First-principles data

Sc3GeN2 (space group P6_3/mmc, #194), nitrogen-site oxygen, on 1 of 12 sublattice sites; r2SCAN (remark: doubtful); substitution energy -2.24 eV
Hf3N2O3 (space group Cmc21), P substituting for N (3-fold site), 1 in 8; LDA (remark: doubtful: it includes the strain energy of another functional's geometry); substitution energy 3.52 eV
Sr2Cu3InSn4 (space group P-4m2, #115), copper-site zinc (5-fold site), on 1 of 12 sublattice sites; PET-OMAD-S (machine-learned potential); substitution energy -0.01 eV
AlVO4 (space group P2/c, #13), aluminum-site germanium, on 1 of 4 sublattice sites; PBEsol; substitution energy 3.61 eV
Cd4SSe3 (space group P3m1), Hg substituting for Cd (site 3 of 8), 1 in 24; PBEsol; substitution energy 0.77 eV
In2Al4N5As (space group P3m1), Cd substituting for In (site 1 of 2), 1 in 6; rev-vdW-DF2 (remark: doubtful: it includes the strain energy of another functional's geometry); substitution energy 0.29 eV
Zr2Si (space group I4/mcm, #140), zirconium-site tungsten, on 1 of 16 sublattice sites; r2SCAN; substitution energy 1.17 eV
PdTeI (space group P4_2/mmc, #131), tellurium-site selenium, on 1 of 8 sublattice sites; optB86b-vdW (remark: doubtful: it includes the strain energy of another functional's geometry); substitution energy 0.14 eV
Pt5Pd2Zn (space group Pbam, #55), palladium-site iron, on 1 of 8 sublattice sites; LDA (remark: doubtful: it includes the strain energy of another functional's geometry); substitution energy -0.39 eV
MnNiN2 (space group I-42d), Fe substituting for Ni, 1 in 8; HSE06 (remark: doubtful: it includes the strain energy of another functional's geometry); substitution energy -0.51 eV
LiMnO2 (space group Fddd, #70), lithium-site lead, on 1 of 8 sublattice sites; r2SCAN; substitution energy 5.14 eV
Ti2AlC MAX phase (space group P63/mmc), W substituting for Al, 1 in 8; optB86b-vdW (remark: doubtful: it includes the strain energy of another functional's geometry); substitution energy 2.51 eV
SrBi2O4 (space group C2/m), Pd substituting for Bi (site 2 of 2), 1 in 8; r2SCAN+rVV10; substitution energy 2.82 eV
CuHg2InS4 (space group Pmn2_1, #31), indium-site silicon, on 1 of 4 sublattice sites; r2SCAN+SOC; substitution energy 1.19 eV
Ti3AgS6 (space group P-31c, #163), sulfur-site selenium, on 1 of 24 sublattice sites; TM (remark: doubtful: it includes the strain energy of another functional's geometry); substitution energy 0.41 eV
SrMgIrGe2 (space group I-4m2, #119), germanium-site silicon, on 1 of 10 sublattice sites; HSE06; substitution energy -0.08 eV
Sn8GeSi7 (space group P-4), As substituting for Sn (site 2 of 4), 1 in 16; HSE06 (remark: doubtful); substitution energy 0.37 eV
HfGe2 (space group C2/c, #15), germanium-site tin (8-fold site), on 1 of 20 sublattice sites; PET-OMat-S (machine-learned potential); substitution energy 0.55 eV
RuNi3Al4 (space group Cmmm, #65), ruthenium-site iridium, on 1 of 4 sublattice sites; HSE06; substitution energy -0.35 eV
Ti3CN2 (space group P2_1/m, #11), carbon-site chlorine, on 1 of 4 sublattice sites; r2SCAN+D3(BJ)-ATM+SOC; substitution energy 1.99 eV
YPt2B (space group P3_212, #153), platinum-site aluminum, on 1 of 18 sublattice sites; AM05 (remark: doubtful: it includes the strain energy of another functional's geometry); substitution energy 2.17 eV
Ag2Zn5Al (space group I4/mmm, #139), zinc-site lithium (next to 4 Ag, 2 Al and 6 Zn), on 1 of 20 sublattice sites; r2SCAN; substitution energy -0.79 eV
K2Sn2S5 (space group C2/c, #15), sulfur-site arsenic (site 1 of 3), on 1 of 20 sublattice sites; r2SCAN; substitution energy 1.85 eV
Pt2S3 (space group C2/m, #12), sulfur-site phosphorus (site 3 of 3), on 1 of 18 sublattice sites; GAM (remark: doubtful: it includes the strain energy of another functional's geometry); substitution energy -0.10 eV
VCr4Al (space group F-43m), W substituting for Cr, 1 in 16; PBEsol; substitution energy 0.79 eV
CuC2N3 (space group Cmcm, #63), copper-site tin, on 1 of 6 sublattice sites; rVV10; substitution energy 1.22 eV
ZrFeZn4 (space group F-43m, #216), iron-site nickel, on 1 of 4 sublattice sites; PBEsol; substitution energy 0.42 eV
TiNbCo4Al2 (space group P-4m2, #115), titanium-site silver, on 1 of 4 sublattice sites; r2SCAN (remark: doubtful); substitution energy 1.53 eV
FePd3 (space group C2/m, #12), palladium-site cadmium (site 3 of 3), on 1 of 24 sublattice sites; AM05 (remark: doubtful: it includes the strain energy of another functional's geometry); substitution energy -0.25 eV
HfZrGe2 (space group Pmc2_1, #26), germanium-site gallium (next to 2 Ge, 4 Hf and 3 Zr), on 1 of 16 sublattice sites; PET-OMat-S (machine-learned potential); substitution energy 0.04 eV
Rb3KAu2Sb2 (space group Pm, #6), rubidium-site cesium (site 1 of 3), on 1 of 12 sublattice sites; PBEsol; substitution energy -0.05 eV
TaNb (space group Fd-3m, #227), niobium-site hafnium, on 1 of 16 sublattice sites; SevenNet-0 (machine-learned potential); substitution energy 0.35 eV